Computed values

B3LYP-D4/C-PCM with 12 explicit outer waters run on [Zr(C2H3O3)(OH)(H2O)5]²⁺(aq), dodecahedral, singlet, ligand bound by 1 alcohol OH and 1 carboxyl O, protonated at coordinated alcohol O; ligand, in any protonation state: glycolate finished: mean bond length from Zr to the ligand's carboxyl O = 2.169 Å, mean bond length from Zr to the ligand's alcohol OH = 2.343 Å, mean bond length from Zr to hydroxide = 2.037 Å, mean bond length from Zr to water = 2.269 Å, number of hydrogen bonds donated to the outer waters = 11, number of hydrogen bonds accepted from the outer waters = 3
B3LYP-D4/C-PCM with 12 explicit outer waters run on [Zr(C4H4O4)(OH)2(H2O)2] (solvent: water), octahedral, singlet, ligand bound by 2 carboxyl O; ligand, in any protonation state: succinate finished: mean bond length from Zr to the ligand's carboxyl O = 2.133 Å, mean bond length from Zr to hydroxide = 1.982 Å, mean bond length from Zr to water = 2.275 Å, number of hydrogen bonds donated to the outer waters = 6, number of hydrogen bonds accepted from the outer waters = 7